Within HSE, a 2D sheet of SiSeS (remark: doubtful: it includes the strain energy of another functional's geometry) is found to have a ΔE_mix vs. isostructural 2D SiS2 and 2D SiSe2 of 3.940 meV per atom.